When a Zn atom (bonded to 5 O; 3.82 Å from the defect) at an O vacancy holding one H (charge +1; as H on metal; the missing O was bonded to 2 In, 1 Ga and 1 Zn; nearest metals Ga at 1.7 Å, In at 2.4 Å, Zn at 2.6 Å, In at 2.8 Å and Zn at 3.2 Å) in amorphous InGaZnO4 is calculated with DFT (r2SCAN) (remark: not checked against measurements; a learned potential made the glass; without the cell's charged background, about 0.2 eV higher per unit of positive charge; with the core hole its sign may differ), the Zn 1s XPS binding energy shift (initial-state approximation) referenced to the mean of all Zn sites in the defect-free film is -0.04 eV and the ΔEB(Zn 1s, initial state) with respect to the same site in the defect-free cell is 0.11 eV.